| Crystal | Space group | Case | Method | Remark | Result |
|---|---|---|---|---|---|
| tetragonal Si3Sn | I4/mmm, tetragonal | - | r2SCAN+rVV10 | - | electronic DOS in a window of about ±0.2 eV centered on the Fermi energy 0.476 states/eV per atom; average electron speed at the Fermi level 14.29 10⁵ m/s |
| tetragonal Sr-Ga compound SrGa4 | I4/mmm, tetragonal | - | PBEsol | - | electronic DOS in a window of about ±0.2 eV centered on the Fermi energy 0.215 states/eV per atom |
| Sr2P | I41/amd | - | PBEsol | - | electronic DOS in a window of about ±0.2 eV centered on the Fermi energy 0.803 states/eV per atom; orientationally averaged unscreened plasma frequency 1.624 eV; in-plane Drude plasma frequency 1.640 eV; bare c-axis plasma frequency ωp,c 1.591 eV; (ρλ)_avg over directions 43.57 10⁻¹⁶ Ω m²; ρλ figure of merit for basal-plane transport 39.13 10⁻¹⁶ Ω m² |
| hexagonal Zr4SiC2P | P-6m2, hexagonal | - | HSE06 | - | electronic DOS in a window of about ±0.2 eV centered on the Fermi energy 0.277 states/eV per atom |
| BaCaHg2Al2 | P-3m1 | - | LDA (VWN) | - | electronic DOS in a window of about ±0.2 eV centered on the Fermi energy 0.430 states/eV per atom |
| hexagonal Sn2CSi | P-6m2, hexagonal | - | r2SCAN | - | electronic DOS in a window of about ±0.2 eV centered on the Fermi energy 0.128 states/eV per atom |
| cubic Mg-La-Au-Ga compound MgLaAuGa | F-43m, cubic | - | MS-PBEl | doubtful | electronic DOS in a window of about ±0.2 eV centered on the Fermi energy 0.439 states/eV per atom |
| tetragonal La-Pt-Ag compound La2PtAg | P4/mmm, tetragonal | on the lattice of Y2PtAg | PBEsol+SOC | - | electronic DOS in a window of about ±0.2 eV centered on the Fermi energy 0.928 states/eV per atom; average electron speed at the Fermi level 4.140 10⁵ m/s |
| tetragonal Ti-Mn-Fe compound Ti3MnFe2 | P4/mmm, tetragonal | at 2 GPa | WC | - | electronic DOS in a window of about ±0.2 eV centered on the Fermi energy 0.565 states/eV per atom; spin polarisation of the electronic states near the Fermi level -38.04 %; largest atomic spin magnetic moment 0.584 μB |
| hexagonal Zr-Ga compound ZrGa2 | P6/mmm, hexagonal | +3% shear strain between [0001] and [11-20] | r2SCAN | - | electronic DOS in a window of about ±0.2 eV centered on the Fermi energy 0.170 states/eV per atom; strain energy per atom 4.174 meV atom⁻¹; shear stress component 2.521 GPa |
| tetragonal zirconium titanium copper oxide (ZrTi2CuO) | I4/mcm, tetragonal | on the lattice of ZrTi2PdO | r2SCAN | - | electronic DOS in a window of about ±0.2 eV centered on the Fermi energy 0.878 states/eV per atom |
| hexagonal scandium molybdenum carbide (ScMoC2) | P6_3/mmc, hexagonal | - | PBEsol | - | electronic DOS in a window of about ±0.2 eV centered on the Fermi energy 0.622 states/eV per atom; isotropic shear modulus μ (Hill approximation) 113.0 GPa; Young's modulus (Voigt–Reuss–Hill average) 295.9 GPa; elastic stiffness c11 450.0 GPa; elastic stiffness c12 127.6 GPa; elastic stiffness c13 188.4 GPa |
| WIrTiAl | F-43m | - | r2SCAN | - | electronic DOS in a window of about ±0.2 eV centered on the Fermi energy 0.679 states/eV per atom; average electron speed at the Fermi level 3.444 10⁵ m/s; spin polarisation of the electronic states near the Fermi level -29.55 %; largest atomic spin magnetic moment 1.187 μB |
| cubic Nb-Zr-Mo compound NbZrMo4 | F-43m, cubic | - | PBEsol | - | electronic DOS in a window of about ±0.2 eV centered on the Fermi energy 0.726 states/eV per atom; isotropic shear modulus μ (Hill approximation) 56.17 GPa; Young's modulus (Voigt–Reuss–Hill average) 155.3 GPa; elastic stiffness c11 281.3 GPa; elastic stiffness c12 189.7 GPa; elastic stiffness c44 64.38 GPa |
| HfIn2Sn | I-4m2 | - | PBEsol | - | electronic DOS in a window of about ±0.2 eV centered on the Fermi energy 0.374 states/eV per atom; average electron speed at the Fermi level 5.799 10⁵ m/s; isotropic shear modulus μ (Hill approximation) 34.55 GPa; Young's modulus (Voigt–Reuss–Hill average) 91.26 GPa; elastic stiffness c11 118.0 GPa; elastic stiffness c12 79.45 GPa |
| cubic Pt-Al-Sn compound PtAlSn | F-43m, cubic | - | OFR2 | - | electronic DOS in a window of about ±0.2 eV centered on the Fermi energy 0.341 states/eV per atom; average electron speed at the Fermi level 9.848 10⁵ m/s |
| tetragonal Hf-Cu-Al compound HfCuAl5 | P4/mmm, tetragonal | - | r2SCAN-L | - | electronic DOS in a window of about ±0.2 eV centered on the Fermi energy 0.463 states/eV per atom |
| orthorhombic W-Ta-Al compound WTaAl2 | Cmmm, orthorhombic | - | PBEsol | - | electronic DOS in a window of about ±0.2 eV centered on the Fermi energy 0.593 states/eV per atom; average electron speed at the Fermi level 5.506 10⁵ m/s; orientationally averaged unscreened plasma frequency 6.373 eV; (ρλ)_avg over directions 8.470 10⁻¹⁶ Ω m² |
| IrNi2Ag | R-3m | - | HSE06 | - | electronic DOS in a window of about ±0.2 eV centered on the Fermi energy 0.599 states/eV per atom; average electron speed at the Fermi level 4.641 10⁵ m/s |
| trigonal Hf3S3Se2Te | P3m1, trigonal | - | r2SCAN+D3(BJ)-ATM | - | electronic DOS in a window of about ±0.2 eV centered on the Fermi energy 0.155 states/eV per atom |
| orthorhombic Ta-Pd compound TaPd2 | Immm, orthorhombic | - | PBEsol | - | electronic DOS in a window of about ±0.2 eV centered on the Fermi energy 0.584 states/eV per atom; average electron speed at the Fermi level 5.297 10⁵ m/s |
| cubic Ca-Cd-Cu compound CaCdCu4 | F-43m, cubic | - | vdW-DF2 | - | electronic DOS in a window of about ±0.2 eV centered on the Fermi energy 0.558 states/eV per atom |
| trigonal Au-Ag-Ga compound Au2AgGa2 | P-3m1, trigonal | - | PBEsol | - | electronic DOS in a window of about ±0.2 eV centered on the Fermi energy 0.281 states/eV per atom |
| AuNiIn | F-43m | - | LDA | - | electronic DOS in a window of about ±0.2 eV centered on the Fermi energy 0.635 states/eV per atom; average electron speed at the Fermi level 6.595 10⁵ m/s |